{"compound": "TiVO₄ (110) surface", "space_group": "C222₁, orthorhombic", "system": "film 13.8 angstroms in thickness", "method": "WC", "net magnetization [μB per atom]": 0.16}
{"compound": "LaYFe₂CGe₂ (010) surface", "space_group": "Cm, monoclinic", "system": "film 8.0 angstroms in thickness", "method": "DFT (PBEsol)", "net magnetization [μB per atom]": 0.14}
{"compound": "Zr3Mn3Ge2Si", "system": "(10-10) film, about 11 Å thick (on the ordered crystal's own axes)", "method": "HSE06 hybrid DFT", "net magnetization [μB per atom]": 0.98}
{"compound": "Co5Ni2", "space_group": "C2/m", "system": "(001) surface, 16.2 Å film", "method": "vdW-DF2", "net magnetization [μB per atom]": 1.33}
{"compound": "LaIrSbO₆ (112̄0) surface", "space_group": "P312, trigonal", "system": "film 5.3 angstroms in thickness", "method": "DFT (PBEsol)", "net magnetization [μB per atom]": 0.11}
{"compound": "CaLa₂O₂", "system": "(101)-oriented film, approximately 12 Å thick, indexed in the ordered unit cell, with Nd on the outermost La sites", "method": "DFT (PBEsol)", "net magnetization [μB per atom]": 0.56}
{"compound": "FeNi₄Al (100) surface", "space_group": "C2/m, monoclinic", "system": "film 3.8 angstroms in thickness", "method": "DFT (PBEsol)", "net magnetization [μB per atom]": 0.81}
{"compound": "TiV₆Mo₅", "system": "(010)-oriented film, t_film ≈ 13 Å, surface ∥ parent {110}_cubic, outermost V → Mn", "method": "DFT (PBEsol)", "remark": "doubtful", "net magnetization [μB per atom]": 0.05}